DFT results

## LuOCl (Pmmn), temperature: 300
Boltzmann equation in PET-MAD, on a structure that the potential relaxed and DFT didn't results
average phonon linewidth-to-frequency ratio at room temperature from the Boltzmann transport equation with a machine-learned interatomic potential: 15.9 %